{"formula": "KCa2InI6", "sg": "R3", "xc": "MS2", "remark": "doubtful: it includes the strain energy of another functional's geometry", "heat of formation [eV per atom]": -1.51}
{"formula": "MgCd5S2Te4", "sg": "P3m1", "xc": "r²SCAN", "lowest q = 0 optical phonon frequency ν_opt (minus sign if imaginary) [1/cm]": 19.86, "average κL at 300 K [W m-1 K-1]": 3.192, "in-plane (⊥ c) lattice thermal conductivity at 300 K [W m-1 K-1]": 3.542, "isotropic average of the lattice thermal conductivity tensor at 300 K in the absence of isotopic disorder [W m-1 K-1]": 3.233}
{"formula": "Ca4GeSe5", "sg": "I4", "xc": "DFT-LDA", "orientationally averaged effective hole mass (harmonic average) [m0]": 0.450}
{"formula": "Ti4Pt4Sn3Si", "sg": "Amm2", "xc": "r²SCAN", "V/N [Å3/atom]": 19.0}
{"formula": "V5Si", "sg": "Cmmm", "xc": "DFT-LDA", "remark": "doubtful: it includes the strain energy of another functional's geometry", "heat of formation [eV per atom]": -0.24}
{"formula": "CeCuOTe", "sg": "P4/nmm", "xc": "HSE", "net magnetic moment μ [Bohr magnetons per atom]": 0.25}
{"formula": "BaAuZnGa2", "sg": "I-4m2", "xc": "r²SCAN", "electronic DOS in a window of about ±0.2 eV centered on the Fermi energy [states/eV per atom]": 0.559, "Drude plasma energy ħω_p averaged over directions [eV]": 4.861, "basal-plane Drude plasma energy ħω_p [eV]": 4.939, "ħω_p,c [eV]": 4.701, "orientationally averaged ρλ figure of merit [10⁻¹⁶ Ω m²]": 14.22, "(ρλ)_ab [10⁻¹⁶ Ω m²]": 12.84}
{"formula": "ZrAlSe", "sg": "P4/nmm", "xc": "SCAN+rVV10", "electronic DOS in a window of about ±0.2 eV centered on the Fermi energy [states/eV per atom]": 0.454}
{"formula": "ScPd2Zn2", "sg": "P-3m1", "xc": "GGA-PBEsol", "remark": "without LO-TO splitting", "highest optical phonon frequency at Γ [1/cm]": 239}
{"formula": "LiYTe2", "sg": "P-3m1", "xc": "GGA-PBEsol", "conduction-band effective mass [m0]": 0.41}
{"formula": "zinc-blende ZnTe", "xc": "SOGGA11-X", "theoretical Eg (direct) [eV]": 3.954, "observed": "band gap 2.2 eV (cubic, 298 K)"}
{"formula": "BaPdBi2", "sg": "Cmcm", "xc": "GGA-PBEsol", "remark": "without LO-TO splitting", "highest optical phonon frequency at Γ [1/cm]": 155}
{"formula": "Sn3S2Te4", "sg": "P3m1", "xc": "DFT-LDA", "remark": "doubtful: it includes the strain energy of another functional's geometry", "heat of formation [eV per atom]": -0.12}
{"formula": "TiCoSi", "sg": "P-62m", "case": "+1.2% axial strain in the [11-20] direction", "xc": "DFT-LDA", "electronic DOS in a window of about ±0.2 eV centered on the Fermi energy [states/eV per atom]": 0.759, "energy difference ΔE with respect to the unstrained lattice [meV/atom]": 1.647, "uniaxial stress (tension positive) [GPa]": 3.004}
{"formula": "InCu3O2", "sg": "P2", "xc": "r²SCAN", "V/N [Å3/atom]": 15.4}
{"formula": "BiSO", "sg": "I4/mmm", "xc": "r²SCAN", "orientationally averaged effective hole mass (harmonic average) [m0]": 0.323, "C11 [GPa]": 149.9, "C12 [GPa]": 84.55, "C13 [GPa]": 38.91, "C33 [GPa]": 122.2}